Crystal & Space group & Functional & Result \\
\hline
orthorhombic VAu$_5$ & Cmmm & DFT-r2SCAN & mean Bader atomic volume of vanadium 10.8 Å3; mean Bader atomic volume of gold 18.5 Å3 \\
rhombohedral Na$_2$TlHgCl$_6$ & R3 & r²SCAN+rVV10 & ΔE$_f$ -1.35 eV per atom \\
MgTa2O6 & P42/mnm & DFT-r2SCAN & splitting of the top two valence bands 0.26 eV \\
orthorhombic Pt$_3$Au$_5$ & Cmmm & DFT-r2SCAN & unscreened Drude plasma frequency ħω_p 6.47 eV; smallest principal value of unscreened ħω_p 6.19 eV; localized surface plasmon resonance quality factor −ε$_1$/ε$_2$ at 633 nm 0.50; percentage of solar radiation absorbed by an opaque slab 32 %; fraction of daylight transmitted by a 10-nm-thick film 27 %; width of the hyperbolic region 0.00 eV \\